Simulation summary

Formula; Case; Functional; Remark; Result
clean Rh(111); "C atom (in C2H5Zn; bonded to 2 H, C and Zn) of reacted ZnEt2 (split into C2H5Zn (on Rh) and C2H5 (on Rh)), areal coverage of 1.01 per square nanometer"; r2SCAN ΔSCF on r2SCAN+rVV10 geometries; "not checked against measurements; other products may be lower; a charge-transfer final state, so the main line may lie higher"; "core-level C 1s binding-energy shift (relative to C bonded to 2 H, C and Zn in gaseous ZnEt2, after adding the adsorbate-free surface's work function) -1.33 eV; final-state (screening) part of the C 1s shift (relative to C bonded to 2 H, C and Zn in gaseous ZnEt2, after adding the adsorbate-free surface's work function) -2.19 eV"
β-Si3N4(0001) surface with 6.0 NH2 and 6.0 NH groups per nm²; "C atom (in C4H12NSi; bonded to N and 3 C) of the adsorbed product of the step N-H* + SiH2(NHtBu)2 → N-SiH2(NHtBu)* + tBuNH2, areal coverage of 0.67 per square nanometer"; PBEsol ΔSCF on r2SCAN+rVV10 geometries; "not checked against measurements; the product may have lower forms"; core-level C 1s binding-energy shift (relative to C bonded to N and 3 C in gaseous SiH2(NHtBu)2) -0.90 eV
Ru(0001)-(2×2) with 0.25 ML of O in hcp sites; "C atom (bonded to 3 H and Si; C-Si 1.86 Å; one of 4 alike) of intact adsorbed SiMe3(NHSiMe3), areal coverage of 0.99 per square nanometer"; r2SCAN ΔSCF on r2SCAN+rVV10 geometries; "not checked against measurements; the hole is probably overscreened in this small cell"; "core-level C 1s binding-energy shift (relative to C bonded to 3 H and Si in gaseous SiMe3(NHSiMe3), after adding the adsorbate-free surface's work function) -0.20 eV; final-state (screening) part of the C 1s shift (relative to C bonded to 3 H and Si in gaseous SiMe3(NHSiMe3), after adding the adsorbate-free surface's work function) -1.26 eV"
a-InGaZnO4 (6.9 OH/nm²); C atom (bonded to H, O and 2 C) of intact adsorbed iPrOH, areal coverage of 0.86 per square nanometer; r2SCAN ΔSCF on r2SCAN+rVV10 geometries; "not checked against measurements; one small patch, and a learned potential made the glass; the surface is metastable, as it has a lower form"; "core-level C 1s binding-energy shift (relative to C bonded to H, O and 2 C in gaseous iPrOH) -0.48 eV; initial-state part of the C 1s shift (relative to C bonded to H, O and 2 C in gaseous iPrOH) 0.83 eV; final-state (screening) part of the C 1s shift (relative to C bonded to H, O and 2 C in gaseous iPrOH) -1.31 eV"
amorphous Al2O3 with a surface fluorine density of 7.2 nm⁻²; C atom (bonded to 3 H and Ga, and to Al of the surface) of intact adsorbed GaMe3, areal coverage of 0.90 per square nanometer; HSE06 ΔSCF on r2SCAN+rVV10 geometries; "not checked against measurements; one small patch, and a learned potential made the glass; the surface is metastable, as it has a lower form; at best metastable, as a reacted form is lower; a bond of the surface opens"; C 1s core-level shift relative to C bonded to 3 H and Ga in gas-phase GaMe3 1.17 eV
aminated m-HfO2(001) surface with bridging NH2 and bridging OH coverages of 3.8 and 3.8 nm⁻², respectively; "C atom (in C3H9Si; bonded to 3 H and Si; one of 3 alike) of the adsorbed product of the step N-H* + SiMe3(NMe2) → N-SiMe3* + HNMe2, areal coverage of 0.95 per square nanometer"; r2SCAN ΔSCF on r2SCAN+rVV10 geometries; "not checked against measurements; the surface is metastable, as it has a lower form; the product may have lower forms"; "XPS chemical shift of C 1s with respect to C bonded to 3 H and one Si in gaseous (dimethylamino)trimethylsilane -1.20 eV; C 1s core-electron binding-energy shift excluding final-state relaxation, relative to C coordinated by 3 H and Si in gas-phase SiMe₃(NMe₂) -0.24 eV; final-state component of the C 1s CLS vs C bonded to 3 H and Si in Me3SiNMe2(g) -0.96 eV"
α-cristobalite SiO2(101) with 2.4 OSiMe3 and 2.4 OH per nm²; "C atom (in C4F6; bonded to 2 C and F) of reacted hexafluorobutadiene (turned into C5H3F6 (with CH3 from the slab, on Si)), coverage 0.61 per nm²"; PBEsol ΔSCF on r2SCAN+rVV10 geometries; "not checked against measurements; one of several forms of this termination; other products may be lower"; core-level C 1s binding-energy shift (relative to C bonded to 2 C and F in gaseous C4F6) -1.80 eV
bare RuAl(110); C atom (bonded to 2 C and 2 Co) of intact adsorbed dicobalt hexacarbonyl tert-butylacetylene, coverage 1.00 per nm²; RPBE ΔSCF on r2SCAN+rVV10 geometries; "not checked against measurements; at best metastable, as a reacted form is lower"; core-level C 1s binding-energy shift (relative to C bonded to 2 C and 2 Co in gaseous CCTBA, after adding the adsorbate-free surface's work function) -1.91 eV
pristine NiSi(010) in the Pnma setting with b as the smallest lattice parameter; "C atom (bonded to O and Co; one of 2 alike) of intact adsorbed Co(CO)3(NO), areal coverage of 0.89 per square nanometer"; r2SCAN ΔSCF on r2SCAN+rVV10 geometries; "not checked against measurements; the thin slab distorts; the surface is metastable, as it has a lower form; partly dissociated, with a bond stretched by over 18%; a bond of the surface opens"; "C 1s core-electron binding energy shift (ΔCEBE) from the C with bonded neighbours O and Co in Co(CO)3(NO) vapour, once the pre-adsorption work function is added to the surface value -2.75 eV; initial-state part of the C 1s shift (relative to C bonded to O and Co in gaseous Co(CO)3(NO), after adding the adsorbate-free surface's work function) -0.09 eV; final-state (screening) part of the C 1s shift (relative to C bonded to O and Co in gaseous Co(CO)3(NO), after adding the adsorbate-free surface's work function) -2.66 eV"
SiO2 (nitrided) on SiC (4H polytype, polar planes); "C atom (bonded to 4 Si at 1.74 to 1.85 Å; 2.2 Å from the defect's centre; 1.8 Å into the 4H-SiC from the interface at the Si face (0001) of 4H-SiC) at a C dangling bond (backed by three Si, a C adatom over a second-layer C) (charge 0; spin moment 1 μB; 0.4 Å into the amorphous SiO2 from the interface at the Si face (0001) of 4H-SiC) in a stack"; PBEsol ΔSCF on HSE06 geometries; "atoms' shifts narrowly missed their lab check; one small model of the interface; the mean of any spin-split line"; C 1s core-level shift relative to the same atom in the defect-free structure 0.30 eV
2×1-reconstructed Si(100) slab with both atoms of every dimer singly H-terminated; "C atom (in C7H10Ru; bonded to 2 H and 2 C) of the adsorbed product of the step Si-H* + Ru(EtCp)(dmpd) → Si-Ru(EtCp)* + Hdmpd (dmpd = 2,4-dimethylpentadienyl), areal coverage of 0.85 per square nanometer"; HSE06 ΔSCF on r2SCAN+rVV10 geometries; "not checked against measurements; the product may have lower forms"; core-level C 1s binding-energy shift (relative to C bonded to 2 H and 2 C in gaseous Ru(EtCp)(dmpd)) -0.28 eV
clean Mo(110); "C atom (bonded to H, 2 C and Ru; one of 2 alike) of intact adsorbed RuCp2, areal coverage of 0.89 per square nanometer"; RPBE ΔSCF on r2SCAN+rVV10 geometries; "not checked against measurements; partly dissociated, with a bond stretched by over 18%"; C 1s core-level shift relative to C bonded to H, 2 C and Ru in gas-phase RuCp2 (adsorbate-free surface's work function added) -1.39 eV